DFT-LDA run on antipolar orthorhombic (Pbca) Hf0.5Zr0.5O2 doped with 12.5 cat.% Cr, charge-compensated by oxygen vacancies on 3.12% of the O sites, stress-free, one quasi-random Hf14Zr14Cr4O62 cell (remark: not checked against measurements) finished: energy above the polar orthorhombic phase (Pca2_1) = -6.3 meV per formula unit
DFT (PBEsol) run on monoclinic P21/c HfO2 co-doped with Sr (3.12%) and Nb (6.25%) on the cation sublattice, stress-free, one quasi-random Hf29Nb2SrO64 cell (remark: not checked against measurements) finished: energy above the polar orthorhombic phase (Pca2_1) = -53.9 meV per formula unit
DFT (PBEsol) run on Al-V co-doped Pbcn HfO2 (6.25 cat.% Al, 6.25 cat.% V), stress-free, one quasi-random Hf28Al2V2O64 cell (remark: not checked against measurements) finished: energy above the polar orthorhombic phase (Pca2_1) = 5.6 meV per formula unit
r²SCAN+rVV10 run on non-polar orthorhombic (Pbcn) HfO2 with La on 3.12% of the cation sites and P on 3.12% of the cation sites, stress-free, one quasi-random Hf30LaPO64 cell (remark: not checked against measurements) finished: energy above the polar orthorhombic phase (Pca2_1) = 61.4 meV per formula unit
DFT-LDA run on monoclinic P21/c Hf0.5Zr0.5O2 co-doped with Mg (6.25%) and W (6.25%) on the cation sublattice, stress-free, one quasi-random Hf14Zr14Mg2W2O64 cell (remark: not checked against measurements) finished: energy above the polar orthorhombic phase (Pca2_1) = -38.3 meV per formula unit
DFT (PBEsol) run on Hf0.75Zr0.25O2 with the monoclinic P21/c structure, Ba acceptors on 3.12% of the cation sublattice, O-site vacancies (1.56%) providing charge compensation, stress-free, one quasi-random Hf23Zr8BaO63 cell (remark: not checked against measurements) finished: energy above the polar orthorhombic phase (Pca2_1) = -41.1 meV per formula unit
DFT (PBEsol) run on t-phase Hf0.25Zr0.75O2 (space group P42/nmc) with 6.25 cation% Si, stress-free, one quasi-random Zr23Hf7Si2O64 cell (remark: the same calculation in r2SCAN+rVV10 missed its lab check; a more distorted form of the stress-free polar phase is lower) finished: energy above the polar orthorhombic phase (Pca2_1) = -25.6 meV per formula unit
r²SCAN+rVV10 run on antiferroelectric orthorhombic (Pbca) Hf0.5Zr0.5O2 doped with carbon at 3.12% of the anion sites and compensated by vacancies at 3.12% of the oxygen sites, stress-free, one quasi-random Hf16Zr16C2O60 cell (remark: not checked against measurements) finished: energy above the polar orthorhombic phase (Pca2_1) = -7.6 meV per formula unit
HSE06 on r²SCAN+rVV10 geometries run on antipolar orthorhombic (Pbca) Hf0.75Zr0.25O2 doped with 6.25 cat.% Ca, charge-compensated by oxygen vacancies on 3.12% of the O sites, stress-free, one quasi-random Hf23Zr7Ca2O62 cell (remark: not checked against measurements) finished: energy above the polar orthorhombic phase (Pca2_1) = -15.6 meV per formula unit
DFT (PBEsol) run on Ge-Ti co-doped Pbcn Hf0.5Zr0.5O2 (3.12 cat.% Ge, 3.12 cat.% Ti), stress-free, one quasi-random Hf15Zr15GeTiO64 cell (remark: not checked against measurements) finished: energy above the polar orthorhombic phase (Pca2_1) = 55.7 meV per formula unit
DFT-LDA run on antipolar Pbca phase of ZrO2 with Al and V substituted on 3.12% and 3.12% of the cation sites, respectively, stress-free, one quasi-random Zr30AlVO64 cell (remark: not checked against measurements) finished: energy above the polar orthorhombic phase (Pca2_1) = -6.4 meV per formula unit
r2SCAN meta-GGA run on tetragonal (P42/nmc) Hf0.25Zr0.75O2 with Gd on 6.25% of the cation sites and compensating vacancies on 1.56% of the O sites, stress-free, one quasi-random Zr23Hf7Gd2O63 cell (remark: the same calculation in r2SCAN+rVV10 missed its lab check) finished: energy above the polar orthorhombic phase (Pca2_1) = 12.1 meV per formula unit